DFT results

substitutional Ni replacing one Si atom in the outermost plane of the Si-terminated C49-TiSi2(021) surface, axes a < c < b, Ni relaxes off the site; rev-vdW-DF2 (remark: the real surface would probably be partly covered by its own adatoms); vertical position of Ni above the clean surface's outermost atoms: -0.05 Å; distance of Ni from the ideal lattice position: 0.91 Å; d_min(Ni–Si): 2.33 Å; d_min(Ni–Ti): 2.41 Å; Bader net atomic charge Q(Ni): -0.47 e; maximal displacement magnitude among host atoms: 0.22 Å